{"compound": "Si3N4 (amorphous, 4.3 NH2 + 4.3 NH per nm²)", "system": "surface N atom (bonded to 2 H and Si, and to Mg of the adsorbate; 0.8 Å below the adsorbate-free surface's top heavy atom; one of 2 alike) beside intact adsorbed MgCp2, coverage 0.86 × 10¹⁴ cm⁻²", "method": "r2SCAN on r2SCAN+rVV10 geometries", "remark": "one small patch, and a learned potential made the glass; the surface is metastable, as it has a lower form; partly dissociated, with a bond stretched by over 18%", "initial-state Bader charge of N (no core hole) [e]": -1.69, "Bader charge on N in the core-hole state, including the charge of the hole [e]": -1.47, "spread of the N 1s initial-state shifts across like atoms (highest minus lowest) [eV]": 0.09}